HSE06+D3(BJ) gives SnPt4S10 [C2/m] (at 6 GPa) a calculated band gap E<sub>g</sub> of 0.6 eV.

PBEsol predicts that the magnesium mercury zinc telluride MgHg<sub>2</sub>ZnTe<sub>4</sub> [P-4m2, No. 115] (uniaxial [001] strain of +1%, laterally clamped) has a calculated band gap E<sub>g</sub> of 0.3 eV.

evGW@r2SCAN predicts that the tin tungsten oxide SnWO<sub>5</sub> [C2, No. 5] (+2% [010] uniaxial strain) has a calculated band gap E<sub>g</sub> of 4.7 eV.

r2SCAN gives NaZnCdInS<sub>4</sub> [P1, No. 1] (P1 ordered phase, 60% dissimilar pairs) a calculated band gap E<sub>g</sub> of 1.3 eV.

HSEsol predicts that the Mg-Sn compound Mg<sub>7</sub>Sn [Fm-3m, No. 225] (biaxially strained by +3% in the (001) plane) has a calculated band gap E<sub>g</sub> of 0.0 eV.

PBEsol predicts that the yttrium indium aluminum nitride YInAl<sub>2</sub>N<sub>4</sub> [C2/m, No. 12] has a calculated band gap E<sub>g</sub> of 1.9 eV.

PBEsol gives the Ni-Ag-Ga compound NiAgGa<sub>4</sub> [P4/mmm, No. 123] a calculated band gap E<sub>g</sub> of 0.0 eV.

r2SCAN predicts that CoPSe [P2<sub>1</sub>3, No. 198] has a calculated band gap E<sub>g</sub> of 1.1 eV.

PBEsol predicts that the Mo-Ag-Ni-Al compound Mo<sub>2</sub>Ag<sub>2</sub>NiAl<sub>3</sub> [P4mm, No. 99] has a calculated band gap E<sub>g</sub> of 0.0 eV.

rSCAN gives the lead cadmium telluride PbCdTe<sub>2</sub> [P3m1, No. 156] a calculated band gap E<sub>g</sub> of 1.0 eV.

HSE06 gives Sc<sub>2</sub>VAsO<sub>8</sub> [I-4, No. 82] a calculated band gap E<sub>g</sub> of 4.3 eV.

r2SCAN gives the iron iridium silicide Fe<sub>3</sub>Ir<sub>4</sub>Si [I4/mmm, No. 139] (remark: not the ground state; doubtful: it relaxed to a cell whose proportions differ from the given one's by over 8%) a calculated band gap E<sub>g</sub> of 0.0 eV.

PBEsol gives NbZr5N5 [C2/m] a calculated band gap E<sub>g</sub> of 0.0 eV.

HSE06 predicts that Sc<sub>4</sub>PAsBi<sub>2</sub> [P2/m, No. 10] has a calculated band gap E<sub>g</sub> of 0.0 eV.

HISS predicts that Gd<sub>4</sub>BiSbO<sub>4</sub> [P4/mmm, No. 123] has a calculated band gap E<sub>g</sub> of 0.0 eV.

GW (G0W0 from r2SCAN) gives YCuW2O8 [P-1] a calculated band gap E<sub>g</sub> of 2.5 eV.